At the r2SCAN meta-GGA level, an O atom (bonded to 2 Ga and 2 Zn at 1.82 to 2.27 Å) in InGaZnO$_4$ in the amorphous state (pristine structure from quench run 2) (remark: such values missed their lab check; a learned potential made the glass) shows a nuclear quadrupole coupling constant C_Q of ¹⁷O of 4.31 MHz and an EFG asymmetry parameter η of 0.56.